Computed values

At the HSE06 with spin-orbit coupling level, WC-type ZrTe shows a separation of the Weyl points nearest the Fermi level by HSE06 of 0.00 Å⁻¹ and a log10 of the conduction electrons per cm³ at 300 K by HSE06 of 20.1.

At the HSE06 with spin-orbit coupling level, LaAu2AlGe [P4/nmm, No. 129] shows a separation of the Weyl points nearest the Fermi level by HSE06 of 0.00 Å⁻¹ and a log10 of the conduction electrons per cm³ at 300 K by HSE06 of 21.77.